Task: estimate the r²SCAN with HSE06 band edges result for Co at the Si position in wurtzite CSi.
Answer: emission FWHM at 300 K for hole capture in charge state -1 0.37 eV

Q: What does HSE06 give for the (101) surface of Si2BAs [I-42d] (ending in Si over As, from the bulk band edges)?
A: The conduction band minimum below the vacuum level is 4.3 eV.